Calculated properties

When klockmannite copper(II) selenide (P63/mmc, hexagonal) is calculated with r2SCAN, the wavelength at the reflectance minimum is 430 nm and the reflectivity at the bottom of the spectral dip is 14 %.